DFT results

dhcp aluminium
functional: PBE+SOC
remark: doubtful
mean carrier speed at the Fermi energy: 12.60 10⁵ m/s